[r²SCAN+rVV10] rhombohedral Sb2Se3: theoretical excess of a free layer's least direct gap over its band gap = 0.26 eV, depth of a free layer's highest filled level below the vacuum's = 5.59 eV, step in the vacuum level across a free layer = 0.00 eV, theoretical excess of a free layer's band gap over the crystal's = 0.62 eV, net moment of a free layer = 0 μB per nm²
[r²SCAN+D4] rhombohedral Sb2Se2S (No. 166), orbitals: S Sb Se: theoretical excess of a free layer's least direct gap over its band gap = 0.20 eV, depth of a free layer's highest filled level below the vacuum's = 5.566 eV, step in the vacuum level across a free layer = 0.00 eV, theoretical excess of a free layer's band gap over the crystal's = 0.60 eV, net moment of a free layer = 0 μB per nm²
[r²SCAN+D4] kermesite (Sb2OS2) (No. 2): theoretical excess of a free layer's least direct gap over its band gap = 0.00 eV, depth of a free layer's highest filled level below the vacuum's = 5.56 eV, step in the vacuum level across a free layer = 0.00 eV, theoretical excess of a free layer's band gap over the crystal's = 0.73 eV, net moment of a free layer = 0 μB per nm²
[vdW-DF3-opt2] trigonal Bi4As2Se3 (No. 164): theoretical excess of a free layer's least direct gap over its band gap = 0.31 eV, depth of a free layer's highest filled level below the vacuum's = 5.75 eV, step in the vacuum level across a free layer = 0.00 eV, theoretical excess of a free layer's band gap over the crystal's = 0.39 eV, net moment of a free layer = 0 μB per nm²